Simulation summary

| Formula | Space group | Case | Functional | Remark | Result | measured |
|---|---|---|---|---|---|---|
| TiV2NbSe8 | Cmm2 | - | PBEsol | - | average DOS within approximately ±0.4 eV of the Fermi level 0.648 states/eV per atom; spin polarisation of the electronic states near the Fermi level 25.89 % | - |
| Ba3Ti2SnO9 | Cmmm | [010]–[100] shear strain: +3.38% | r2SCAN | - | mean nearest-neighbour distance 2.152 Å; distance from oxygen to the closest atom in its first coordination shell 1.938 Å; longest O bond length in the first coordination shell 2.115 Å | - |
| Mn2Fe2N | Cmmm | - | PBEsol | - | longest Mn bond length in the first coordination shell 1.941 Å | - |
| Zr2NbWC4 | C2/m | - | PET-OMat-S (machine-learned potential) | - | E_f -0.6 eV atom⁻¹ | - |
| MoNiSi | F-43m | - | PET-OMat-S (machine-learned potential) | - | mean atomic volume 15 Å³ per atom | - |
| MgCd2SSe2 | P-3m1 | - | PET-OMat-S (machine-learned potential) | - | compression modulus 66 GPa | - |
| TaNbN2 | C2/m | ε_biax = -3% in the (001) plane | PBEsol | - | mean atomic volume 10 Å³ per atom | - |
| In2GaAlP4 | I-4 | - | revTPSS | - | mean atomic volume 23 Å³ per atom | - |
| CSi3 | Pm | - | SevenNet-l3i5 (machine-learned potential) | - | mean atomic volume 15 Å³ per atom | - |
| CaGeMoO6 | P312 | - | PBE | - | shear modulus (VRH average) 43.65 GPa; E_VRH 114.8 GPa; C11 226.4 GPa; C12 122.1 GPa; C13 53.04 GPa | - |
| Sn5MgO6 | P4mm | ε_biax = +0.8% in the (001) plane | PBE0@PBE | - | theoretical lowest direct bandgap 2.689 eV | - |
| La2RuAlO6 | R-3 | -1% strain applied along the [0001] axis | SevenNet-l3i5 (machine-learned potential) | - | strain energy per atom 0.552 meV atom⁻¹; applied uniaxial stress (σ > 0 for tension) -1.482 GPa | - |
| SnSiC2 | R3m | - | PBEsol | - | min. optical phonon freq. at Γ (imag. as negative) 167.3 1/cm | - |
| K5NaTe3 | P-62m | using the K5NaSe3 cell parameters | r2SCAN | - | mean nearest-neighbour distance 3.143 Å; mean first-shell distance at the Te site 2.787 Å | - |
| HfTiO4 | P-4m2 | - | B3LYP | - | theoretical lowest direct bandgap 4.182 eV | - |
| BaSrNb2O6 | Fm-3m | - | SevenNet-l3i5 (machine-learned potential) | without LO-TO splitting | ω_max(Γ) 648 1/cm | - |
| Hf3TiN4 | C2/m | +1.5% biaxial strain in the (010) plane | PBE | - | theoretical energy gap 0.0 eV | - |
| CoNi2SO6 | R3 | - | AM05+U | - | magnetic moment 0.3 μB per atom | - |
| In2SbBi | P4mm | +2.25% [100] uniaxial strain, lateral dimensions fixed | PBE+D3(BJ) | - | average DOS within approximately ±0.2 eV of the Fermi level 0.288 states/eV per atom; Fermi velocity averaged over the Fermi surface 6.306 10⁵ m/s; strain energy per atom 2.812 meV atom⁻¹; applied uniaxial stress (σ > 0 for tension) 1.620 GPa | - |
| AlGa2N3 | Imm2 | 8 GPa | WC | - | mean atomic volume 11 Å³ per atom | - |
| Ta2WCN2 | Pm | - | PET-MAD-S 1.6 (machine-learned potential) | - | compression modulus 294 GPa | - |
| w-BN | P63mc | ε_biax = +2% in the (11-20) plane | PBEsol | - | static dielectric constant ε_0 7 | unstrained BN (phase not stated): static permittivity 7.1 (298 K, from infrared measurement) |
| ZnSnN2 | P-6m2 | - | PBE | doubtful | average DOS within approximately ±0.2 eV of the Fermi level 0.123 states/eV per atom | - |
| InGe | Pm-3m | - | MACE-MPA-0 (machine-learned potential) | doubtful: the cell is unstable against strain in DFT | C11 41.97 GPa; C12 51.49 GPa; C44 7.51 GPa | - |